First-principles data

DFT-r2SCAN predicts that GaAsO4 in I41md has an electron occupation of the 4p subshell per arsenic atom of 1.2, an occupied As 4p band center relative to the valence band maximum of -6.09 eV, an electron occupation of the 2p subshell per oxygen atom of 4.9 and an occupied O 2p band center relative to the valence band maximum of -3.22 eV.
r²SCAN+rVV10 predicts that NaK3Cs2Br6 in C2/m, monoclinic has a distance to the convex hull of 52 meV atom⁻¹, a cohesive energy of 3.12 eV per atom and a mass density of 3.26 g/cm³.